We ran r2SCAN on tetragonal (P42/nmc) HfO2 (clamped to the polar phase's (001) plane at -1% biaxial strain, in its own lowest orientation) (remark: the same calculation in r2SCAN+rVV10 missed its lab check) and found that its relative energy (polar Pca2_1 film = 0) is 84.7 meV per formula unit.
We ran transition-state theory on r2SCAN+rVV10 on the reaction B-N + H2 → B-H + H-N of one molecule with one B-N bond in amorphous Si₂₈B₂₄N₅₄C₈H₁₀ cell representing SiBCN with 8 at.% H (at one 1.4 Å bond picked as typical, with the attacked B bonded to 2 N and 1 C, and the leaving N to 1 H, 1 B and 1 Si at angles of 120° and 123° to the bond) (remark: not checked against measurements; the glass is a bond-switching model; this glass's gap and easiest reactions may be those of defects; may be several orders of magnitude too high; the attacked bond doesn't fully break; no tunnelling or back reaction) and found that its log₁₀ k (k in s⁻¹, from the reactant complex, 25 °C) is -24.2 and its lg r at 25 °C (reaction frequency r per bond in s⁻¹, gas uptake equilibrated at 1 bar) is -26.6.